Simulation summary

MoMn3Te4 [P-43m] / PBEsol (remark: doubtful) / average DOS within approximately ±0.2 eV of the Fermi level: 0.993 states/eV per atom / degree of spin polarisation around EF: 5.25 % / maximum atom-resolved spin moment: 3.378 μB
Ti₃Sn [Pm3̄m, no. 221], +0.8% biaxial strain parallel to (001) / LDA (remark: doubtful: the average over energy may be far from the value at the Fermi level itself, and can even change the other way) / average DOS within approximately ±0.2 eV of the Fermi level: 1.443 states/eV per atom
Pd3Ni2AgIn2 [R3m] / HSE06 / average DOS within approximately ±0.2 eV of the Fermi level: 0.401 states/eV per atom
Y2Co5Sb2 [P4/mmm] / HSEsol / average DOS within approximately ±0.2 eV of the Fermi level: 0.281 states/eV per atom / degree of spin polarisation around EF: 13.13 % / maximum atom-resolved spin moment: 2.153 μB
FeIr₄In₃ [P4/mmm, no. 123], -2.4% biaxial strain parallel to (001) / GAM (remark: doubtful: it relaxed to a cell whose proportions differ from the given one's by over 8%) / average DOS within approximately ±0.2 eV of the Fermi level: 0.429 states/eV per atom / degree of spin polarisation around EF: -31.96 % / maximum atom-resolved spin moment: 3.426 μB / strain energy per atom: 3.594 meV per atom / mean in-plane stress (negative in compression): -1.623 GPa
SnSb3 [I4/mmm] / revTPSS / average DOS within approximately ±0.2 eV of the Fermi level: 0.478 states/eV per atom / total energy with respect to the R3̄m structure: 19.23 meV per atom
Sn3Si2 [R-3m], +2% biaxial strain in the (0001) plane, other dimensions held / r2SCAN / average DOS within approximately ±0.2 eV of the Fermi level: 0.029 states/eV per atom / strain energy per atom: 9.658 meV per atom / mean in-plane stress (negative in compression): 2.593 GPa
Co₂MgSi [Fm3̄m, no. 225] / PBEsol / average DOS within approximately ±0.2 eV of the Fermi level: 0.540 states/eV per atom / mean magnitude of the group velocity on the Fermi surface: 2.750 10⁵ m/s / G_Hill: 96.91 GPa / VRH-averaged elastic modulus E: 247.2 GPa / single-crystal elastic constant C11: 287.8 GPa / single-crystal elastic constant C12: 131.7 GPa
Y₂PdZn [P4/mmm, no. 123] / r2SCAN-L / average DOS within approximately ±0.2 eV of the Fermi level: 0.635 states/eV per atom / mean magnitude of the group velocity on the Fermi surface: 4.500 10⁵ m/s
orthorhombic NiGe [Pnma] / OFR2 / average DOS within approximately ±0.2 eV of the Fermi level: 0.319 states/eV per atom
ZnV₂Se₄ [C2/m, no. 12], (001) biaxial strain, ε∥ = +1.5%, ε⊥ = 0 / r2SCAN / average DOS within approximately ±0.2 eV of the Fermi level: 0.440 states/eV per atom / strain energy per atom: 4.470 meV per atom / mean in-plane stress (negative in compression): 2.519 GPa
Cr₂Ir [Fd3̄m, no. 227] / TM / average DOS within approximately ±0.2 eV of the Fermi level: 0.734 states/eV per atom